At the PBEsol level, Co2Pd2Ni (I4mm) shows a net magnetic moment μ of 0.91 Bohr magnetons per atom.
At the HSE06 level, BrCl5Cs2Ru (I4mm) (+1.5% [100] uniaxial strain, lateral dimensions fixed) shows a net magnetic moment μ of 0.22 Bohr magnetons per atom.
According to LDA+U, CuS2C2O6F6 (P-1) (-1% uniaxial strain along [010]) has a largest single-site spin moment (m_max) of 0.713 Bohr magnetons.
According to MACE-MPA-0 (machine-learned potential), Co2Ni4Pd (I4mm) has a volume per atom of 11.7 Å³/atom.